Calculated properties

PBEsol run on tetragonal MnNi₃ (space group I4/mmm), neutral Mn-on-Ni antisite (MnNi) (site 2 of 2), 32-atom cell, Mn-rich growth conditions (remark: not the ground state; doubtful) finished: defect formation energy = -0.44 eV
HSE06 run on orthorhombic Cs₂Sb (space group Pnma), neutral Cs-site vacancy (VCs) (11-fold site), 48-atom cell, Cs-rich growth conditions (remark: doubtful: it includes the strain energy of another functional's geometry) finished: defect formation energy = 0.93 eV
SevenNet-l3i5 (machine-learned potential) run on hexagonal LaRhGa (space group P6₃/mmc), neutral Rh-site vacancy (VRh), 24-site supercell, all Δμ = 0 relative to the elemental phases finished: defect formation energy = 1.25 eV
HSE06 run on MnPt14Pd (space group P4/mmm), neutral Pd-on-Pt antisite (site 2 of 5), 32-atom cell, from the pure elements (remark: doubtful: it includes the strain energy of another functional's geometry) finished: defect formation energy = -0.27 eV
r²SCAN+SOC run on hexagonal ScAuIn (space group P6̄2m), neutral Au-site vacancy (VAu) (next to 3 In and 6 Sc), 27-site supercell, all Δμ = 0 relative to the elemental phases (remark: doubtful: it includes the strain energy of another functional's geometry) finished: defect formation energy = 2.39 eV
HSE06 run on trigonal NiAuAgIn₂ (space group P3m1), neutral Ag-on-Au antisite (AgAu), 30-site supercell, all Δμ = 0 relative to the elemental phases (remark: doubtful: it includes the strain energy of another functional's geometry) finished: defect formation energy = 0.24 eV
HSE06 run on hexagonal ZrPd₂Sb (space group P6₃/mmc), neutral Zr-site vacancy (VZr), 32-site supercell, all Δμ = 0 relative to the elemental phases (remark: doubtful: it includes the strain energy of another functional's geometry) finished: defect formation energy = 3.35 eV
PET-OMat-S (machine-learned potential) run on tetragonal Ni₉ZnGa₂ (space group P4/mmm), neutral Ni-site vacancy (VNi) (site 3 of 4), 48-site supercell, all Δμ = 0 relative to the elemental phases finished: defect formation energy = 1.20 eV
GAM run on Ga4Al4As7Sb (space group Cm), neutral Al vacancy (site 4 of 4), 32-atom cell, from the pure elements (remark: doubtful) finished: defect formation energy = 1.98 eV
MS1 run on trigonal Hf₂Zr₂TaS₁₀ (space group P3̄m1), neutral S-site vacancy (VS) (site 1 of 5), 45-site supercell, all Δμ = 0 relative to the elemental phases (remark: doubtful: it includes the strain energy of another functional's geometry) finished: defect formation energy = 3.33 eV
PET-OMat-S (machine-learned potential) run on monoclinic Ga₂Al₄N₃P₃ (space group Cm), neutral N-site vacancy (VN) (site 2 of 3), 24-site supercell, all Δμ = 0 relative to the elemental phases finished: defect formation energy = 3.22 eV
PBEsol run on tetragonal WPd₂Ag (space group P4/mmm), neutral Pd-site vacancy (VPd), 32-site supercell, all Δμ = 0 relative to the elemental phases finished: defect formation energy = 2.40 eV
PBEsol run on SrMgAl3 (space group I-4m2), neutral Al interstitial, 45-atom cell, from the pure elements (remark: doubtful) finished: defect formation energy = 1.92 eV
PBEsol run on Nb2W2Ge3Si5 (space group Pmm2), neutral Nb-on-W antisite (next to 6 Ge and 4 Si), 24-atom cell, from the pure elements finished: defect formation energy = -0.69 eV
HSE06 run on trigonal Ga₃AlNP₃ (space group P3m1), neutral Ga self-interstitial (Gaᵢ), 32-site supercell, all Δμ = 0 relative to the elemental phases (remark: doubtful: it includes the strain energy of another functional's geometry) finished: defect formation energy = 2.06 eV
r2SCAN run on monoclinic KCu₂TaSe₄ (space group Pm), neutral K-site vacancy (VK), 32-site supercell, all Δμ = 0 relative to the elemental phases finished: defect formation energy = 3.24 eV
PET-MAD-S 1.6 (machine-learned potential) run on Y2Au3Al4Sn (space group P-4m2), neutral Al vacancy (site 1 of 3), 40-atom cell, from the pure elements finished: defect formation energy = 1.98 eV
r²SCAN+D3(BJ)-ATM run on Cu5Ge (space group C2/m), neutral Cu-on-Ge antisite, 36-atom cell, Cu-rich (remark: doubtful: it includes the strain energy of another functional's geometry) finished: defect formation energy = 0.07 eV
MS2 run on tetragonal Mg₂Rh₂Si (space group P4/mbm), neutral Rh-site vacancy (VRh), 40-site supercell, all Δμ = 0 relative to the elemental phases (remark: doubtful: it includes the strain energy of another functional's geometry) finished: defect formation energy = 2.03 eV
PBEsol run on BaMnAl3 (space group Pm-3m), neutral Al vacancy, 40-atom cell, from the pure elements finished: defect formation energy = 2.85 eV
HSE06 run on TiAl6 (space group C2/m), neutral Al vacancy (next to 10 Al and 2 Ti), 56-atom cell, Ti-rich (remark: doubtful: it includes the strain energy of another functional's geometry) finished: defect formation energy = 1.27 eV
HSE06 run on monoclinic Mg₂Cd₃Zn₃O₈ (space group Pm), neutral O-site vacancy (VO) (site 2 of 8), 32-site supercell, all Δμ = 0 relative to the elemental phases finished: defect formation energy = 3.41 eV
r2SCAN run on tetragonal Pt₅AgSi (space group P4/mmm), neutral Pt-site vacancy (VPt) (11-fold site), 28-site supercell, all Δμ = 0 relative to the elemental phases finished: defect formation energy = 1.39 eV
BEEF-vdW run on triclinic Ge₆SiC (space group P1), neutral C-site vacancy (VC), 32-site supercell, all Δμ = 0 relative to the elemental phases (remark: doubtful: it includes the strain energy of another functional's geometry) finished: defect formation energy = -1.68 eV
HSE06 run on monoclinic Pb₃CdSn₂Te₆ (space group Pm), neutral O in an interstitial position (Oᵢ), 24-site supercell, all Δμ = 0 relative to the elemental phases (remark: doubtful: it includes the strain energy of another functional's geometry) finished: defect formation energy = 0.36 eV
PBEsol run on tetragonal CsCu₄Se₃ (space group P4/mmm), neutral Cs-site vacancy (VCs), 32-site supercell, all Δμ = 0 relative to the elemental phases finished: defect formation energy = 2.24 eV
r2SCAN run on trigonal Ti₂W₄CN₅ (space group P3m1), neutral W-site vacancy (VW) (site 3 of 4), 48-site supercell, all Δμ = 0 relative to the elemental phases finished: defect formation energy = -0.19 eV
PET-OMat-S (machine-learned potential) run on monoclinic SrYPt₂Ga₂ (space group C2/m), neutral Pt-site vacancy (VPt), 24-site supercell, all Δμ = 0 relative to the elemental phases finished: defect formation energy = 2.55 eV
r²SCAN+rVV10 run on hexagonal Ba₃SnN (space group P6₃/mmc), neutral Sn-site vacancy (VSn), 30-site supercell, all Δμ = 0 relative to the elemental phases finished: defect formation energy = 1.06 eV
rVV10 run on trigonal TaPt₂SSe₅ (space group P3m1), neutral Ta self-interstitial (Taᵢ), 36-site supercell, all Δμ = 0 relative to the elemental phases finished: defect formation energy = 0.56 eV
HSE06 run on triclinic Ti₂Al₅ (space group P1̄), neutral Al-site vacancy (VAl) (site 1 of 3), 28-atom cell, Al-rich growth conditions (remark: doubtful: it includes the strain energy of another functional's geometry) finished: defect formation energy = 1.86 eV
MS0 run on TiNb2 (space group I4/mmm), neutral Nb-on-Ti antisite, 27-atom cell, Nb-rich (remark: doubtful: it includes the strain energy of another functional's geometry) finished: defect formation energy = -0.05 eV